DFT results

indium digermanate [Fd-3m] / r2SCAN / CBM effective mass: 0.23 m_e
BiIn3Te2 [I4/mmm] / r²SCAN+rVV10 / C11: 73.7 GPa / C12: 46.9 GPa / C13: 23.5 GPa / C33: 111 GPa / C44: 17.7 GPa / C66: 35.4 GPa
Mn2VO5 [C2/c] / r²SCAN+U / avg. Bader charge (Mn): 1.74 e / avg. Bader charge (V): 2.29 e / avg. Bader charge (O): -1.15 e
FrFeVF₆ [Imma] / r²SCAN+U / calculated smallest direct band-gap energy Eg,dir: 1.37 eV / calculated SOC-corrected band gap: 1.37 eV
La₂Cu₅Au₅ [Pmmm] / r2SCAN / spectral reflectance R(λ) at 450 nm: 47 % / spectral reflectance R(λ) at 550 nm: 51 % / spectral reflectance R(λ) at 633 nm: 53 % / spectral reflectance R(λ) at 650 nm: 56 %
Nb₃SiC [Cmcm] / r2SCAN / avg. Bader charge (Nb): 1.07 e / avg. Bader charge (Si): -1.35 e / avg. Bader charge (C): -1.86 e
CaTa₄N₆ [Cmcm] / r2SCAN / perceptual lightness L*: 75 / a* value: 3 / CIELAB yellow-blue coordinate b*: 18 / chroma C*: 19
potassium metaphosphate [Pnma] / r²SCAN shifted to the HSE06 gap / a-axis refractive index at 589 nm: 1.50 / RI at 589 nm (along b): 1.53 / nc(589 nm): 1.51; vs experiment: KPO3 (phase not stated): refractive index 1.465 (at 589 nm, in the basal plane), refractive index 1.483 (at 589 nm, along c)
Sc₂Pt₃Sn [P-3m1] / r2SCAN / worst-axis resistivity scaling figure of merit ρ0 × λ: 17.7 ×10⁻¹⁶ Ω m²
Y4RhGa3 [Pmm2] / r2SCAN / 4d-projected electron count per Y site in the occupied bands: 1.9 / normalized first moment of the occupied Y 4d projected density of states about EF: -1.74 eV / 4d-projected electron count per Rh site in the occupied bands: 8.4 / normalized first moment of the occupied Rh 4d projected density of states about EF: -2.47 eV / 4s-projected electron count per Ga site in the occupied bands: 1.1 / normalized first moment of the occupied Ga 4s projected density of states about EF: -6.39 eV
UCmO₄ [R-3m] / r²SCAN+U / E_hull: 0.0 meV/atom / theoretical density: 11.26 g/cc / net magnetisation: 0.00 μB per formula unit
Ca₂Pd₄GaSb₃ [P-4m2] / r2SCAN / 5s-projected electron count per Sb site in the occupied bands: 1.6 / normalized first moment of the occupied Sb 5s projected density of states about EF: -9.95 eV / 5p-projected electron count per Sb site in the occupied bands: 3.7 / normalized first moment of the occupied Sb 5p projected density of states about EF: -3.44 eV
Au₆In₅ [Cmmm] / r2SCAN / width of the hyperbolic region: 0.00 eV / absorptive part ε2 of the interband dielectric function averaged from 800 to 2500 nm: 69
C₂₇H₂₀Br₂O₃ [P1] / r2SCAN / r2SCAN Eg w/o SOC: 2.81 eV
MnPd₁₅Sn₄ [P4/mmm] / r2SCAN / worst-axis resistivity scaling figure of merit ρ0 × λ: 47.3 ×10⁻¹⁶ Ω m² / transport spin polarization: 10 %
Zr6SbN [R-3] / r2SCAN / Fermi-level DOS including spin-orbit effects: 0.71 per eV per atom